r²SCAN run on Al3Ga5Sb4As4 (Amm2), [100] axis strained uniaxially by -1.5% finished: volume = 25.6 Å³/atom
SevenNet-0 (machine-learned potential) run on PtTi2ScN (I4/mcm) finished: lowest optical phonon at the zone centre (negative if imaginary) = 39.71 cm⁻¹